{"compound": "ordered AlAs0.5P0.5", "space_group": "P-4m2, No. 115", "method": "r2SCAN", "K0 [GPa]": 83}
{"compound": "CuMg2O3", "space_group": "Immm", "method": "r2SCAN+U with the gap of HSE06, with independent particles", "Im(ñ) of the film at 248 nm": 0.55, "refractive index n of the film at 248 nm": 1.32}
{"compound": "AcIr2In2", "space_group": "I4/mmm, No. 139", "method": "r2SCAN+rVV10", "total magnetic moment per atom [μ_B/atom]": 0.00}
{"compound": "Ba3MgTl", "space_group": "Cmcm", "method": "r2SCAN+rVV10", "K0 [GPa]": 16}
{"compound": "Na2CdGe2S6", "space_group": "Cc", "method": "r2SCAN+rVV10", "K0 [GPa]": 29}
{"compound": "ThCu2In", "space_group": "Fm-3m, No. 225", "method": "linear response in r2SCAN", "λ": 0.55}
{"compound": "BaCa2(AsO4)2", "space_group": "R-3, No. 148", "method": "DD-RSH-CAM with spin-orbit coupling", "computed bandgap energy [eV]": 7.98}
{"compound": "Y2Te", "space_group": "I4/mmm", "method": "PBEsol", "total magnetic moment per atom [μ_B/atom]": 0.00}